Simulation summary

Calculations on BaSrSi3 (space group Amm2, No. 38) with HSE06 (remark: doubtful: it includes the strain energy of another functional's geometry) yield a ΔE_mix vs. Cmcm Sr2Si3 and Cmcm Ba2Si3 of 10.64 meV atom⁻¹.